Simulation summary

tetragonal strontium titanium oxide (space group I4/mcm, no. 140), complex formed by a vacant oxygen site and interstitial hydrogen, charge +1, on the O site with 2 Ti at 1.96 Å and 4 Sr at 2.67 to 2.85 Å, atom: O with 2 Ti at 1.85 to 2.02 Å and 4 Sr at 2.71 to 2.85 Å, 3.9 Å from the defect / HSE06 ΔSCF on r2SCAN geometries (remark: such values missed their lab check; the H fills the vacancy) / O 1s core-level shift relative to the same site in the perfect crystal: 0.35 eV / O 1s BE shift referenced to the mean over O sites in the pristine host: 0.34 eV
a-Al₂O₃ with F coverage of 7.2 nm⁻², O atom (bonded to H and C; donating an H bond to O) of intact adsorbed hexafluoroacetylacetone (enol), θ = 0.90 nm⁻² / PBEsol ΔSCF on r2SCAN+rVV10 geometries (remark: not checked against measurements; one small patch, and a learned potential made the glass; the surface is metastable, as it has a lower form) / ΔE_B O 1s vs. gas-phase Hhfac O bonded to H and C: 0.05 eV
a-In-Ga-O (cation ratio In:Ga = 1:5), O atom (neighbours Ga at 1.87 Å (which has 3 O), Ga at 1.89 Å (5 O), In at 2.03 Å (5 O); 2.7 Å from the defect) at an O vacancy holding two H (charge 0; as two H on metals; the missing O was bonded to 3 Ga; nearest metals Ga at 1.9 Å, Ga at 1.9 Å, Ga at 2.1 Å, Ga at 3.1 Å and Ga at 3.6 Å) / r2SCAN ΔSCF (remark: not checked against measurements; a learned potential made the glass) / O 1s core-level shift (CLS) from the mean O binding energy in the pristine film: -0.41 eV
OH-terminated m-HfO₂(001) (7.6 bridging OH nm⁻²), O atom (in C4H13HfN2O; bonded to H and Hf, and to Hf of the surface) of the adsorbed product of the step O-Hf(NMe2)3* + H2O → O-Hf(NMe2)2(OH)* + HNMe2 (earlier: Hf(NMe2)4 binds at O-H and loses NMe2 as HNMe2), θ = 0.95 nm⁻² / PBEsol ΔSCF on r2SCAN+rVV10 geometries (remark: not checked against measurements; the product may have lower forms) / O 1s chemical shift referenced to the oxygen atom bonded to 2 H in the free H₂O molecule: -2.98 eV